DFT results

* dissociation of adsorbed SiHF2 into adsorbed SiF2 and H on Mo(321): optB88-vdW//rev-vdW-DF2 (remark: not checked against measurements) energy of reaction with all species adsorbed separately -0.27 eV